Computed values

DFT-PBEsol gives CaNiO3 (calcium nickel oxide) in I4/mcm, No. 140 (remark: doubtful) a formation energy of -1.6 eV/atom. DFT-PBEsol gives Cu3Ge in P63/mmc a formation energy of 0.0 eV/atom. optPBE-vdW predicts that BaCa2MgSi2O8 in P-3 has a formation energy of -3.2 eV/atom. DFT-PBEsol gives the La-Ir-Ni compound La2Ir2Ni in Immm, No. 71 a formation energy of -0.5 eV/atom. r2SCAN+D3(BJ) gives Mg2SbAsSe6 in R3, No. 146 a formation energy of -0.6 eV/atom. DFT-PBEsol predicts that ScHf2Zn9 in C2/m has a formation energy of -0.2 eV/atom. DFT-PBEsol gives quaternary Heusler MnRhCoSn in F-43m, No. 216 a formation energy of -0.2 eV/atom. SevenNet-l3i5+D3(BJ) (machine-learned potential) gives Ba2IrZnO6 (barium iridium zinc oxide) in Fm-3m, No. 225 (remark: not the ground state) a formation energy of -1.8 eV/atom. DFT-HSE06 gives Ni3Sb (nickel antimonide) in Pm-3m, No. 221 (remark: doubtful: it includes the strain energy of another functional's geometry) a formation energy of -0.2 eV/atom. Experiment gives Ni3Sb (δ, Pmmn) a formation enthalpy of -75.3 kJ/mol. DFT-r2SCAN predicts that AgGaTe2 (silver gallium telluride) in P21/c, No. 14 has a formation energy of -0.3 eV/atom. In the lab, AgGaTe2 (I-42d) shows a formation enthalpy of -140.2 kJ/mol. DFT (LDA) gives ordered Ti2Mo0.5W0.5P2 in P4/m, No. 83 a formation energy of -1.0 eV/atom. DFT-PBEsol predicts that Cs2MgCl4 (cesium magnesium chloride) in I4/mmm, No. 139 has a formation energy of -2.0 eV/atom. PET-OMAD-S (machine-learned potential) gives In4GaPAs4 in Cm a formation energy of -0.2 eV/atom. DFT-PBEsol gives YSc5Ga2O2 (yttrium scandium gallium oxide) in Amm2, No. 38 a formation energy of -1.6 eV/atom. MACE-MPA-0 (machine-learned potential) predicts that GaTaO4 (gallium tantalum oxide) in I41md, No. 109 has a formation energy of -2.6 eV/atom. r2SCAN+SOC predicts that Ba4Ag2N (barium silver nitride) in P21/m, No. 11 (remark: doubtful: it includes the strain energy of another functional's geometry) has a formation energy of -0.3 eV/atom.